Calculated properties

CdSnS₂ (P4/mmm), neutral Sn-site vacancy (V_Sn), supercell size: 32 atoms, reference: pure elements
functional: HSE06+D3(BJ)
remark: doubtful: it includes the strain energy of another functional's geometry
formation energy: 0.84 eV

RbClF (I4/mmm)
functional: SevenNet-l3i5 (machine-learned potential)
formation energy: -1.85 eV/atom

Cs₂BiF₆(10-10) surface (P-3m1), 5.6 Å thick
functional: PBEsol
remark: doubtful: the average over energy may be far from the value at the Fermi level itself, and can even change the other way
DOS near EF (about ±0.2 eV): 0.562 states/eV per atom

NbW3SSe7 (Pm), neutral Se vacancy (site 2 of 7), 24-atom cell
functional: rVV10
DOS near EF (about ±0.4 eV): 0.446 states/eV per atom